DFT results

r²SCAN gives polar orthorhombic (Pca21) Hf0.5Zr0.5O2 with In on 3.12% of the cation sites and Ta on 3.12% of the cation sites (stress-free, one quasi-random Hf15Zr15InTaO64 cell, uniform polarization reversal through the tetragonal structure) (remark: the same calculation in r2SCAN+rVV10 missed its lab check; real films switch at far lower fields) an intrinsic coercive field from the maximum slope of the switching path, forward of 13.4 MV/cm and an intrinsic coercive field from max. dE/dP along the path, backward switching of 14.4 MV/cm.
DD-PBE0 on HSE06 geometries gives the complex formed by C incorporated on the O sublattice and N incorporated on the O sublattice in alpha-Al2O3 [R-3c] (charge +2, spin 1/2, about C1 symmetry, nucleus: Al with 4 O at 1.78 to 2.06 Å, 1 N at 1.97 Å and 1 C at 2.14 Å, 2.14 Å from the atom with the most spin) (remark: the isotropic part lacks core polarization) an a_iso(²⁷Al) of -7.42 MHz and a ²⁷Al anisotropic hyperfine constant b (A∥ = a + 2b) of 4.43 MHz.
HSE06 ΔSCF predicts that a Si atom (bonded to 4 O at 1.60 to 1.64 Å; 2.4 Å into the amorphous SiO2 from the Si/SiO2 interface at the channel's lower face) in a stack of HfO2/SiO2 on Si(110) (remark: atoms' shifts narrowly missed their lab check; one small model of the interface; the frozen core made Si's shifts 12% too large in test molecules; includes this model's interface dipole) has a Si 2p BE shift (reference: mean Si⁰ peak position inside the Si layer) of 3.52 eV.
r²SCAN predicts that an interstitial S atom in c-In2O3 (in the lowest-energy configuration along its migration path) (remark: a rival form or path lies close; not checked against measurements) has an Ω_rel for q = +2 with EF at the valence-band maximum of 20.4 Å3 and a ΔV_rel (q = +2, EF = EC) of 31.2 Å3.
PBE0-D3(BJ)//ωB97X-D3(BJ) gives the gas-phase ion-pair formation e⁻ + NbMe3 → NbMe2⁺ + CH3⁻ + e⁻ (remark: not checked against measurements) a thermodynamic threshold (T = 0 K) of 9.46 eV.
r²SCAN predicts that an In atom (bonded to 6 O; 2.73 Å from the defect) at an O vacancy holding two H (charge +2; as one H on metal and a hydroxyl; the missing O was bonded to 2 In, 1 Ga and 1 Zn; nearest metals In at 2.0 Å, In at 2.2 Å, Ga at 2.2 Å, Zn at 2.9 Å and Ga at 3.4 Å) in amorphous indium gallium zinc oxide with an atomic ratio of In:Ga:Zn = 3:1:2 (remark: not checked against measurements; a learned potential made the glass; without the cell's charged background, about 0.2 eV higher per unit of positive charge; with the core hole its sign may differ) has an In 1s binding energy shift in the initial-state approximation, relative to the In mean in the pristine film of -0.32 eV and an In 1s binding energy shift in the initial-state approximation, relative to the same atom without the defect of 0.33 eV.
HSE06 predicts that P on Al's site in wurtzite AlN [P63mc] (charge +2) has a d_P–N (4 nearest N) of 1.69 angstrom and a force constant k of the P–N stretch (4 nearest N atoms) of 14.3 eV/Å².
RPBE-D3//r²SCAN+rVV10 predicts that AlCl3 adsorbed on the clean GaN(10-10) surface (coverage 1.01 per nm², reacted: split into AlCl2 (on Ga and N) and Cl (on Ga), 1 Al-Cl bond opened) (remark: not checked against measurements; counts from the monomer, though the vapour can be largely dimers; other products may be lower) has an energy of reactive adsorption from the gas phase, negative for exothermic adsorption of -3.18 eV.
optB86b-vdW on r²SCAN geometries gives Ir diffusion via vacancies in Ir [Fm-3m] (diffusion of the material's own atoms) a Q with thermal equilibrium vacancies of 4.31 eV.
r²SCAN+rVV10//rev-vdW-DF2 gives the reaction CH3OH* → CH3* + OH* on Rh(111) precovered with 1.9 acac per nm² (1.57 nm² cell, acac: acetylacetonate) (remark: the same calculation in rev-vdW-DF2 missed its lab check on clean surfaces' barriers; the slab's lower magnetic state isn't used; the clean surface's cell may differ in width) a transition-state destabilization relative to the clean surface, both energies referenced to the gas (positive = less stable) of -0.31 eV.
HSE06 on r²SCAN geometries predicts that an O atom (bonded to 1 In and 3 Zn at 1.96 to 2.12 Å) in amorphous ternary oxide containing indium and zinc in a mole ratio of 1 to 3 (quenched sample no. 4, free of defects) (remark: such values missed their lab check; a learned potential made the glass) has a ¹⁷O NMR quadrupolar coupling parameter C_Q of -3.07 MHz.
HSE06 predicts that Bi incorporated on the Sn sublattice in alpha-SnO (remark: this method missed its lab check) has a highest stable defect charge state of 1 e and a minimum stable charge state of 0.00 e.